First-principles data

[DFT-r2SCAN] trigonal Sc2ZrCo3 (P-3m1): bare plasma frequency ω_pl = 4.19 eV, root-mean-square Fermi velocity = 5.25 ×10⁵ m/s, ρλ = 15.2 ×10⁻¹⁶ Ω m², plasma frequency along the direction where it is lowest = 4.01 eV, plasma frequency along the direction where it is highest = 4.28 eV, best-axis ρλ = 14.6 ×10⁻¹⁶ Ω m²
[DFT-r2SCAN] ZrCo5Zn7 (Imm2): bare plasma frequency ω_pl = 3.11 eV, root-mean-square Fermi velocity = 3.17 ×10⁵ m/s, ρλ = 19.1 ×10⁻¹⁶ Ω m², plasma frequency along the direction where it is lowest = 3.01 eV, plasma frequency along the direction where it is highest = 3.20 eV, best-axis ρλ = 18.6 ×10⁻¹⁶ Ω m²
[DFT-r2SCAN] orthorhombic La4AgGaO (Cmcm): bare plasma frequency ω_pl = 1.09 eV, root-mean-square Fermi velocity = 2.19 ×10⁵ m/s, ρλ = 100 ×10⁻¹⁶ Ω m², plasma frequency along the direction where it is lowest = 0.97 eV, plasma frequency along the direction where it is highest = 1.23 eV, best-axis ρλ = 86.1 ×10⁻¹⁶ Ω m²
[r2SCAN+rVV10] CaSnSb2 (I4/mcm): bare plasma frequency ω_pl = 2.09 eV, root-mean-square Fermi velocity = 4.76 ×10⁵ m/s, ρλ = 59.5 ×10⁻¹⁶ Ω m², plasma frequency along the direction where it is lowest = 2.03 eV, plasma frequency along the direction where it is highest = 2.22 eV, best-axis ρλ = 57.3 ×10⁻¹⁶ Ω m²
[DFT-r2SCAN] orthorhombic Ca2AuSn3 (Fmmm): bare plasma frequency ω_pl = 2.46 eV, root-mean-square Fermi velocity = 4.51 ×10⁵ m/s, ρλ = 39.0 ×10⁻¹⁶ Ω m², plasma frequency along the direction where it is lowest = 1.85 eV, plasma frequency along the direction where it is highest = 2.79 eV, best-axis ρλ = 30.8 ×10⁻¹⁶ Ω m²
[r2SCAN+rVV10] rhombohedral Y8ZnP3Te4 (R-3m): bare plasma frequency ω_pl = 2.38 eV, root-mean-square Fermi velocity = 4.71 ×10⁵ m/s, ρλ = 42.5 ×10⁻¹⁶ Ω m², plasma frequency along the direction where it is lowest = 2.35 eV, plasma frequency along the direction where it is highest = 2.40 eV, best-axis ρλ = 40.9 ×10⁻¹⁶ Ω m²
[DFT-r2SCAN] monoclinic La4Mg3Co2 (P2/m): bare plasma frequency ω_pl = 2.03 eV, root-mean-square Fermi velocity = 2.28 ×10⁵ m/s, ρλ = 29.4 ×10⁻¹⁶ Ω m², plasma frequency along the direction where it is lowest = 1.66 eV, plasma frequency along the direction where it is highest = 2.24 eV, best-axis ρλ = 23.9 ×10⁻¹⁶ Ω m²
[DFT-r2SCAN] hexagonal Sc4GaSiN2 (P-6m2): bare plasma frequency ω_pl = 3.89 eV, root-mean-square Fermi velocity = 4.60 ×10⁵ m/s, ρλ = 15.8 ×10⁻¹⁶ Ω m², plasma frequency along the direction where it is lowest = 1.29 eV, plasma frequency along the direction where it is highest = 4.68 eV, best-axis ρλ = 11.1 ×10⁻¹⁶ Ω m²